Computed values

A-type lanthana, nearest-neighbor V_O–H_i pair, charge -3, spin 1, on the O site with 4 La at a mean 2.39 Å, about C3v symmetry, nucleus: La with 1 H at 2.29 Å and 6 O at 2.39 to 3.01 Å, with the most spin, mean of 3 alike; HSE06 (remark: hardly checked against measurements for such a metal; not fully relaxed; the orbital term is left out, and may be large; the isotropic part lacks core polarization); principal ¹³⁹La hyperfine coupling of smallest magnitude 48.4 MHz; lanthanum-139 principal hyperfine constant A2 (second largest in magnitude) 64.1 MHz; eigenvalue of the ¹³⁹La hyperfine interaction tensor with the largest absolute value 65.4 MHz